| formula | system | method | remark | net Bader charge of the lower Al<sub>3</sub>Sc layer normalised by area [e/nm²] | σ<sub>Bader</sub>(TiN) [e/nm²] | net Bader charge per area of the upper Al<sub>3</sub>Sc [e/nm²] |
|---|---|---|---|---|---|---|
| the L12 Al3Sc(111) / 6 atomic planes of rock-salt TiN(001) / L12 Al3Sc(111) junction | listed from the bottom up, matched at 3:10:3 surface cells, strained by up to 2.3%, close-packed rows parallel, the two leads aligned | r²SCAN | an idealized interface | 1.0 | -1.6 | 0.6 |